initial TS of Si–Ge bond oxidation in Si(OH)₃–Ge(GeH₃)₃ (SiGe cluster model) by HO₂⁻ in aqueous solution, 3 further explicit waters, etchant at 1 mol/L, multistep oxidation; at this point: Si-O forms; ωB97M-V/SMD//B3LYP-D4; Wiberg bond index of the Si–Ge bond to the leaving group: 0.81; IAO atomic charge at the Si centre: 1.59 e; IAO charge on the leaving Ge: -0.22 e; Wiberg bond index of the forming Si–O bond: 0.24
TS1 for aqueous NH₃-assisted Si–Ge hydrolysis of the SiGe model cluster Si(GeH₃)₃-GeH₃, 3 further explicit waters, etchant at 1 mol/L, associative path; at this point: Si-O forms and H transfer; ωB97M-V/SMD//B3LYP-D4; Wiberg bond index of the Si–Ge bond to the leaving group: 0.96; IAO atomic charge at the Si centre: 0.20 e; IAO charge on the leaving Ge: 0.24 e; Wiberg bond index of the forming Si–O bond: 0.19
first transition state in the aqueous oxidation of the Si-Ge bond of Si(OH)2F-GeH3 (a cluster model of SiGe) by peracetic acid, 3 further explicit waters, etchant at 1 mol/L, multistep oxidation; at this point: Si-O forms and H transfer; ωB97M-V/SMD//B3LYP-D4; Wiberg bond index of the Si–Ge bond to the leaving group: 0.89; IAO atomic charge at the Si centre: 1.58 e; IAO charge on the leaving Ge: 0.14 e; Wiberg bond index of the forming Si–O bond: 0.21
the first transition state in the aqueous cleavage of the Si-Ge bond of SiH2(GeH3)-GeH3 (a cluster model of SiGe) by OH⁻, 4 further explicit waters, etchant at 1 mol/L, associative path; at this point: Si-O forms; ωB97M-V/SMD//B3LYP-D4; Wiberg bond index of the Si–Ge bond to the leaving group: 0.98; IAO atomic charge at the Si centre: 0.37 e; IAO charge on the leaving Ge: 0.21 e; Wiberg bond index of the forming Si–O bond: 0.17